Within DFT (PBE), EuNi₂Ge₂ (I4/mmm) (-1.5% uniaxial strain parallel to [110]) is found to have an average strain perpendicular to the loading direction of 0.526 %.